First-principles data

| Compound | Space group | Case | Method | Remark | Result |
|---|---|---|---|---|---|
| RbRhSe2 | R-3m | - | r²SCAN | - | lowest optical phonon at the zone centre (negative if imaginary) 74.14 cm⁻¹ |
| LaAlSe2 | Cm | at 6 GPa | SCAN+rVV10 | doubtful | theoretical band gap 0.44 eV |
| ErPdBi | F-43m | - | PBEsol+SOC | - | density of states within about 0.2 eV of the Fermi level 2.570 states/eV per atom; largest spin moment on one atom 2.422 μB; largest orbital moment on one atom, in size 3.345 μB |
| ScMnSn | Pnma | - | PBEsol | - | volume 19.2 Å³ per atom |
| MnWCr10 | P-1 | - | PBEsol | - | elastic Debye temperature 556.6 K |
| Mn3PdNi4 | Pmm2 | - | PBEsol | not the ground state; doubtful | volume 11.4 Å³ per atom |
| Al3In3Sb4As2 | P3m1 | - | PBEsol | - | energy of formation -0.13 eV per atom |
| MgCu2In2S5 | Cm | - | PBEsol | - | volume 21.3 Å³ per atom |
| CeOF (cerium(III) oxyfluoride) | P63/mmc | - | LDA | - | net moment 0.33 μB per atom |
| BAl6N6Sb | R3m | - | PBEsol | - | volume 11.6 Å³ per atom |
| Sr3Mg2Ag2Bi4 | P-3m1 | biaxial ε_∥ = -2.4%, (0001) plane | LDA | - | theoretical band gap 0.00 eV |
| chalcopyrite cadmium germanium arsenide | - | biaxial ε_∥ = +0.75%, (110) plane | PBEsol | - | energy relative to the unstrained cell 0.925 meV/atom; mean in-plane stress, positive in tension 0.849 GPa |
| ordered BaS0.2Se0.8 | Immm | - | r²SCAN | - | hole mass (harmonic mean over directions) 0.553 m_e |
| LiZnCdGaSe4 | I-4 | - | GLLB-SC | - | hole mass (harmonic mean over directions) 0.399 m_e |
| Hf3Ti3Ni4Zn2 | I4/mmm | I4/mmm order with 100% unlike pairs | OFR2 | - | density of states within about 0.4 eV of the Fermi level 1.136 states/eV per atom |
| VFe2Ge | I4/mmm | - | PET-OMat-S (machine-learned potential) | - | energy of formation -0.25 eV per atom |